Computed values

Sc<sub>2</sub>GaAlN<sub>4</sub> (I-4, no. 82) / r2SCAN-L / hole eff. mass (directional harmonic avg.) 2.785 m0
C20H17N3O3 (P1), at 2 GPa / r2SCAN+D3(BJ) (remark: doubtful) / hole eff. mass (directional harmonic avg.) 4.809 m0
SnGeSTe (Pm, no. 6), [010] axis strained uniaxially by +1.5% / vdW-DF-C09 / hole eff. mass (directional harmonic avg.) 0.244 m0
Mg2Zn3S4Se (I-4m2) / GGA-PBEsol (remark: doubtful) / hole eff. mass (directional harmonic avg.) 0.464 m0
Al8C2S7O (Cm), +0.75% biaxial strain in the (010) plane / r2SCAN meta-GGA (remark: doubtful) / hole eff. mass (directional harmonic avg.) 1.145 m0
HfSiC<sub>2</sub> (P6<sub>3</sub>mc, no. 186) / GGA-PBEsol / hole eff. mass (directional harmonic avg.) 0.381 m0
Mg2ZnHgSSe3 (Pm), at 4 GPa / LMBJ / hole eff. mass (directional harmonic avg.) 0.488 m0
C<sub>6</sub>H<sub>4</sub>ClN<sub>3</sub> (P-1, no. 2), under 0.5 GPa pressure / r2SCAN+D3(BJ) (remark: doubtful) / hole eff. mass (directional harmonic avg.) 4.126 m0